With HSE06 + spin-orbit coupling, we obtain for holes in zincblende mercury(II) selenide an absolute Seebeck coefficient S(T = 600 K) at doping level N = 1e+18 cm⁻³ of -52 μV K⁻¹, an absolute Seebeck coefficient S(T = 600 K) at doping level N = 1e+19 cm⁻³ of 37 μV K⁻¹, an absolute Seebeck coefficient S(T = 600 K) at doping level N = 1e+20 cm⁻³ of 174 μV K⁻¹ and an absolute Seebeck coefficient S(T = 600 K) at doping level N = 1e+21 cm⁻³ of 79 μV K⁻¹.

With r2SCAN + spin-orbit coupling, we obtain for MgZnSi₂P₄ (No. 82) an intrinsic a-axis conductivity per unit relaxation time (σ_a/τ) at T = 900 K of 0.00033 ×10¹⁸ per Ω m s and an undoped conductivity σ along lattice vector c divided by scattering time τ at 900 K of 0.00026 ×10¹⁸ per Ω m s.